Simulation summary

Crystal & Case & Theory & Remark & Bader atomic charge q(Br) in the electronic ground state [e] & net Bader charge of the core-ionized bromine atom, core-hole charge included [e] & ΔN_Bader of the adsorbate (core-hole state minus ground state, overestimates charge transfer) \\
\hline
amorphous HfO2 with 6.7 OH per nm² & Br atom (bonded to Si, and to Hf of the surface) of intact adsorbed SiBr4, coverage 0.84 per nm² & r²SCAN on r²SCAN+rVV10 geometries & one small patch, and a learned potential made the glass; at best metastable, as a reacted form is lower & -0.65 & 0.04 & 0.17 \\